{"formula": "an SnS-type monolayer of PbSnSSe (Sn and S above, Pb and Se below)", "case": "uniform polarization reversal at fixed lattice", "xc": "PBEsol", "remark": "not checked against measurements", "activation barrier for polarization switching [meV per 4-atom cell]": 18.80}